DFT results

Formula	Case	Method	Remark	Al 2p3/2 BE (vs. E_vac of the adsorbate-free surface, one-point calibration to experiment) [eV]
bare amorphous Al2O3	surface Al atom (bonded to 5 O; 3.0 Å below the adsorbate-free surface's top heavy atom) beside reacted InMe3 (split into C2H6In (on O) and CH3 (on Al)), coverage 0.90 per nm²	PBEsol ΔSCF on r²SCAN+rVV10 geometries	its lab check passed, but had no case like this; one small patch, and a learned potential made the glass; its calibration, in a metal, may not carry over; other products may be lower	79.78